DFT results

Calculations on the reaction O-H* + Hf(NMe2)4 → O-Hf(NMe2)3* + HNMe2 (Hf(NMe2)4 = tetrakis(dimethylamido)hafnium) at a full inhibitor layer of 1-hexyne (bound by BuCCH + OH* → C6H9* + H2O; 5.0 per nm²), less one molecule per cell, on non-crystalline HfO2 with 6.7 surface OH groups per square nanometer (1.19 nm² cell, gas at 10 Pa) with transition-state theory on ωB97M-V//r2SCAN+rVV10 (remark: not checked against measurements; a surface atom is drawn up, over an unknown barrier; an unconfirmed saddle; one patch of a glass that a learned potential made; with estimated vibrations) yield a Arrhenius activation energy of the reaction from the adsorbed state (250 °C) of 1.62 eV, a log10 of the rate constant of the reaction from the adsorbed state in s⁻¹ (250 °C) of -5.7, a log10 of the reverse rate constant in s⁻¹ (250 °C) of 6.2 and a log10 of the reaction probability per collision (250 °C) of -16.2.

With transition-state theory on HSE06-D3(BJ)//r2SCAN+rVV10, we obtain for the reaction O-H* + MoCl5 → O-MoCl4* + HCl at a full inhibitor layer of octylphosphonic acid (bound by OctPO3H2 + OH* → PC8H18O3* + H2O; 4.1 per nm²), less one molecule per cell, on non-crystalline SiO2 with 4.1 surface OH groups per square nanometer (1.45 nm² cell, gas at 10 Pa) (remark: not checked against measurements; an unconfirmed saddle; one patch of a glass that a learned potential made; the reference layer relaxed to a lower form; the slab has a lower form; with estimated vibrations) a Arrhenius activation energy of the reaction from the adsorbed state (400 °C) of 1.24 eV, a log10 of the rate constant of the reaction from the adsorbed state in s⁻¹ (400 °C) of 2.5, a log10 of the reverse rate constant in s⁻¹ (400 °C) of 0.1 and a log10 of the reaction probability per collision (400 °C) of -8.6.

With transition-state theory on optB88-vdW//r2SCAN+rVV10, we obtain for the reaction MoO2Cl2 → MoO2Cl* + Cl* at a full inhibitor layer of 1,3-diisopropylimidazol-2-ylidene (bound by IiPr → C9H15N2* + ½ H2; 1.7 per nm²) on pristine TiN(100) (1.78 nm² cell, gas at 10 Pa) (remark: not checked against measurements; from a constrained structure, not a true saddle; its electronic state is in doubt; with estimated vibrations) a Arrhenius activation energy of the reaction from the adsorbed state (400 °C) of 0.76 eV, a log10 of the rate constant of the reaction from the adsorbed state in s⁻¹ (400 °C) of 7.5, a log10 of the reverse rate constant in s⁻¹ (400 °C) of 10.1 and a log10 of the forward rate per site in s⁻¹, ignoring the reverse reaction (400 °C) of 4.2.

Calculations on the reaction HfCl4 → HfCl3* + Cl* at a full inhibitor layer of (dimethylamino)dimethyl(3,3,3-trifluoropropyl)silane (bound by SiMe2(C2H4CF3)(NMe2) → SiC6H13NF3* + CH3*; 1.3 per nm²) on clean tungsten (110) surface (1.48 nm² cell, gas at 10 Pa) with transition-state theory on optB88-vdW//r2SCAN+rVV10 (remark: not checked against measurements; the inhibitors move aside, over an unknown barrier; with estimated vibrations) yield a Arrhenius activation energy of the reaction from the adsorbed state (250 °C) of 0.20 eV, a log10 of the rate constant of the reaction from the adsorbed state in s⁻¹ (250 °C) of 11.2, a log10 of the reverse rate constant in s⁻¹ (250 °C) of 11.4 and a log10 of the forward rate per site in s⁻¹, ignoring the reverse reaction (250 °C) of 4.1.